First-principles data

Calculations on tricarbonyl(cycloheptatriene)molybdenum adsorbed on amorphous TiO2 with 4.1 OH per nm² (1.46 nm² cell) with optB88-vdW//r²SCAN+rVV10 (remark: not checked against measurements; one patch of a glass that a learned potential made) yield a molecular ΔE_ads (negative for binding) of -1.19 eV.
With optB88-vdW//r²SCAN+rVV10, we obtain for bis(tert-butylimido)bis(dimethylamido)molybdenum adsorbed on a full inhibitor layer of butylphosphonic acid (bound by BuPO3H2 → PC4H10O3* + ½ H2; 5.9 per nm²) on bare Mo(110) (1.54 nm² cell) (remark: not checked against measurements) a molecular ΔE_ads (negative for binding) of -0.83 eV.